DFT results

DFT (r2SCAN) run on interstitial oxygen near the interface of amorphous Al₂O₃ on (2̄01) β-Ga₂O₃, 0.7 Å into the β-Ga2O3 from interface 1, bonded to 3 Ga at charge +1, bonded to 3 Ga at charge -2 (remark: one site in one model; a metastable level in HSE06; not converged with the cell's size; its depth differs with its charge; the same calculation in HSE06 missed its lab check) finished: charge transition level (CTL) -1/-2 with the β-Ga₂O₃ VBM set to zero = 1.97 eV